DFT results

GaSbTe3 (R3m, rhombohedral), two-dimensional crystal, 3L by LDA → cleavage energy 0.34 J/m2
Sn3S2Se4 (C2/m, monoclinic), two-dimensional crystal, number of layers: 1 by LDA → cleavage energy 0.21 J/m2